Calculated properties

crystal; space group; case; method; remark; result
m-HfO2; -; strontium–niobium complex (Sr_Hf–Nb_Hf), charge 0, spin 1/2, about C1 symmetry, nucleus: Hf with 7 O at 2.03 to 2.28 Å, 3.89 Å from the atom with the most spin; HSE06; this charge is never the stable one; "N↑ − N↓ in the atom's Voronoi cell 0.006 electrons; spin-up minus spin-down p occupation in the atom's PAW sphere 0.001 electrons; d-projected spin magnetization within the atom's PAW sphere 0.003 electrons"
4H-SiC; P63mc; Be on Si's site, 4H polytype, charge 0, spin 1, on the hexagonal site of Si, about Cs symmetry, nucleus: C with 3 Si at 1.87 Å and 1 Be at 2.07 Å, with the most spin, mean of 2 alike; r2SCAN on HSE06 geometries; -; N↑ − N↓ in the atom's Voronoi cell 0.379 electrons
diamond cubic Si; Fd-3m; tellurium–carbon complex (Te_Si–C_Si), charge +1, spin 1/2, about C3v symmetry, nucleus: Si with 1 C at 1.92 Å and 3 Si at 2.36 to 2.41 Å, 1.92 Å from the atom with the most spin, mean of 3 alike; HSE06; sensitive to the k-mesh; "N↑ − N↓ in the atom's Voronoi cell 0.002 electrons; Ns↑ − Ns↓ in the atom's PAW sphere -0.003 electrons; spin-up minus spin-down p occupation in the atom's PAW sphere -0.012 electrons; d-projected spin magnetization within the atom's PAW sphere 0.009 electrons"